Within HSE06 on r²SCAN geometries, Mg on Si's site at the Si core of the Frank partial of vacancy type in SiC in P63mc (4H polytype, Burgers vector 1/4[0001], line along ⟨11-20⟩, fault plane (0001), lowest core structure found, one defect per 12.3 Å of line) (remark: the same calculation in r2SCAN missed its lab check in Si; the clean core has a lower form, which was corrected for; the core shifts or is rebuilt, so it depends on the defects' spacing) is found to have a defect–dislocation interaction energy, attraction counted as positive, Fermi energy 0.59 eV above the valence band edge of 4.78 eV and a defect–dislocation interaction energy, attraction counted as positive, Fermi energy 2.27 eV above the valence band edge of 2.18 eV.
F interstitial at the As-core Lomer dislocation in gallium(III) arsenide in F-43m (Burgers vector 1/2⟨110⟩, line along ⟨110⟩, glide plane (001), core structure: 5/7 ring, one defect per 16.0 Å of line) was studied in DFT (r2SCAN) (remark: this method missed its lab check in Si; includes the potential of a charged line, which depends on the cell; the crystal between the cell's cores is strongly sheared), where its defect–dislocation interaction energy, attraction counted as positive, Fermi energy 0.24 eV above the valence band edge equals 1.38 eV and its defect–dislocation interaction energy, attraction counted as positive, Fermi energy 0.37 eV above the valence band edge equals 1.38 eV.
Within DFT (r2SCAN), Ca substituting for Ga at an a-type threading edge dislocation (TED) in gallium(III) nitride in P6₃mc (Burgers vector 1/3⟨11-20⟩, line along [0001], glide plane (1-100), core structure: 5/7 ring, one defect per 10.4 Å of line) (remark: this method missed its lab check in Si) is found to have a defect–dislocation binding energy (>0 attractive), Fermi level 51% up the band gap, core charge 0, bulk charge -1 of 2.09 eV, a binding energy to the dislocation in charge state 0 (positive = attractive) of 3.15 eV and a binding energy to the dislocation in charge state -1 (positive = attractive) of 2.03 eV.
Within DFT (r2SCAN), C_P at the In core of the 90° Shockley partial dislocation in indium(III) phosphide in F-43m (Burgers vector 1/6⟨112⟩, line along ⟨110⟩, glide plane (111), core structure: glide set, with the double-period reconstruction, one defect per 16.7 Å of line) (remark: this method missed its lab check in Si; includes the potential of a charged line, which depends on the cell) is found to have a defect–dislocation binding energy (>0 attractive), Fermi level 64% up the band gap, core charge +1, bulk charge -1 of 0.39 eV and a binding energy to the dislocation in charge state -1 (positive = attractive) of -0.14 eV.
Within HSE06 on r²SCAN geometries, F interstitial at the perfect screw (0°) dislocation in germanium in Fd-3m (Burgers vector 1/2⟨110⟩, line along ⟨110⟩, core structure: glide set, reconstructed with a double period, one defect per 16.1 Å of line) (remark: the same calculation in r2SCAN missed its lab check in Si; an electronic state is unsure) is found to have a defect–dislocation interaction energy, attraction counted as positive, Fermi energy 0.17 eV above the valence band edge of 1.22 eV and a defect–dislocation interaction energy, attraction counted as positive, Fermi energy 0.42 eV above the valence band edge of 0.72 eV.
Interstitial W at the perfect screw dislocation in Si in Fd-3m (Burgers vector 1/2⟨110⟩, line along ⟨110⟩, core structure: glide set, reconstructed with a double period, one defect per 15.4 Å of line) was studied in HSE06 on r²SCAN geometries (remark: the same calculation in r2SCAN missed its lab check), where its binding energy to the dislocation in charge state 0 (positive = attractive) equals 1.01 eV.
Os on Ta's site at the 1/2⟨111⟩ screw dislocation in Ta in Im-3m (Burgers vector 1/2⟨111⟩, line along ⟨111⟩, one defect per 8.5 Å of line) was studied in DFT-PBEsol (remark: the same calculation in r2SCAN missed its lab check; only the best place tried, as it's hardly bound or is repelled), where its defect–dislocation interaction energy, with attraction counted as positive equals -0.06 eV.
Within r²SCAN on PBEsol geometries, Re solute substituting for W at the screw dislocation with Burgers vector 1/2⟨111⟩ in tungsten in Im-3m (Burgers vector 1/2⟨111⟩, line along ⟨111⟩, one defect per 8.2 Å of line) (remark: this method missed its lab check) is found to have a defect–dislocation interaction energy, with attraction counted as positive of 0.22 eV.
Within r²SCAN on PBEsol geometries, Ar solute substituting for Nb at the screw dislocation with Burgers vector 1/2⟨111⟩ in niobium metal in Im-3m (Burgers vector 1/2⟨111⟩, line along ⟨111⟩, one defect per 8.5 Å of line) (remark: this method missed its lab check in other metals) is found to have a defect–dislocation interaction energy, with attraction counted as positive of 0.53 eV.
Within HSE06 on r²SCAN geometries, nickel interstitial at the P-core 90-degree Shockley partial in gallium(III) phosphide in F-43m (Burgers vector 1/6⟨112⟩, line along ⟨110⟩, glide plane (111), core structure: glide set, with the double-period reconstruction, one defect per 15.4 Å of line) (remark: the same calculation in r2SCAN missed its lab check in Si) is found to have a binding energy to the dislocation in charge state 0 (positive = attractive) of 0.76 eV.
Within HSE06 on r²SCAN geometries, interstitial Ag at the Cd core of the Frank partial of interstitial type in cadmium telluride in F-43m (Burgers vector 1/3⟨111⟩, line along ⟨110⟩, fault plane (111), lowest core structure found, one defect per 18.5 Å of line) (remark: the same calculation in r2SCAN missed its lab check in Si; includes the potential of a charged line, which depends on the cell) is found to have a binding energy to the dislocation in charge state +1 (positive = attractive) of 0.60 eV.
Within DFT (r2SCAN), substitutional Cd on the B site at the B-core 90° Shockley partial in boron arsenide in F-43m (Burgers vector 1/6⟨112⟩, line along ⟨110⟩, glide plane (111), core structure: glide set, with the double-period reconstruction, one defect per 13.5 Å of line) (remark: this method missed its lab check in Si) is found to have a defect–dislocation interaction energy, attraction counted as positive, Fermi energy 0.11 eV above the valence band edge of 2.00 eV and a defect–dislocation interaction energy, attraction counted as positive, Fermi energy 0.54 eV above the valence band edge of 1.40 eV.
Interstitial N at the threading edge (a-type) dislocation in AlN in P63mc (Burgers vector 1/3⟨11-20⟩, line along [0001], glide plane (1-100), core structure: 4 ring, one defect per 10.0 Å of line) was studied in HSE06 on r²SCAN geometries (remark: the same calculation in r2SCAN missed its lab check in Si; may include the metastable core's own relaxation), where its defect–dislocation interaction energy, attraction counted as positive, Fermi energy 0.5 eV above the valence band edge equals 5.55 eV and its defect–dislocation interaction energy, attraction counted as positive, Fermi energy 3.72 eV above the valence band edge equals 5.33 eV.
S on Te's site at the perfect screw dislocation in ZnTe in F-43m (Burgers vector 1/2⟨110⟩, line along ⟨110⟩, lowest core structure found, one defect per 17.3 Å of line) was studied in HSE06 on r²SCAN geometries (remark: the same calculation in r2SCAN missed its lab check in Si), where its binding energy to the dislocation in charge state 0 (positive = attractive) equals 0.25 eV.
N on Se's site at the Se core of the 30° Shockley partial in ZnSe in F-43m (Burgers vector 1/6⟨112⟩, line along ⟨110⟩, glide plane (111), lowest core structure found, one defect per 16.0 Å of line) was studied in DFT (r2SCAN) (remark: this method missed its lab check in Si; includes the potential of a charged line, which depends on the cell), where its binding energy to the dislocation in charge state -1 (positive = attractive) equals -0.19 eV.
Within r²SCAN on PBEsol geometries, Rh solute substituting for Al at the 60° dislocation with Burgers vector 1/2⟨110⟩ in aluminum in Fm-3m (Burgers vector 1/2⟨110⟩, line along ⟨110⟩, glide plane (111), one defect per 8.5 Å of line) (remark: this method missed its lab check) is found to have a defect–dislocation interaction energy, with attraction counted as positive of 0.24 eV.
As_Al at the Al core of the perfect 60° dislocation in aluminum arsenide in F-43m (Burgers vector 1/2⟨110⟩, line along ⟨110⟩, glide plane (111), core structure: glide set, with a 5/7 ring and a single period, one defect per 16.1 Å of line) was studied in dielectric-dependent r²SCAN hybrid on r²SCAN geometries (remark: the same calculation in r2SCAN missed its lab check in Si), where its E_b to the dislocation (E_b > 0 attractive), E_F at midgap, q_core = 0, q_bulk = +1 equals 3.11 eV.